Calculations on NiCuAl₂ (Cm, monoclinic) with optB86b-vdW yield a N(E) within ~0.2 eV of EF of 0.231 states/eV per atom and an average Fermi velocity of 8.383 10⁵ m/s.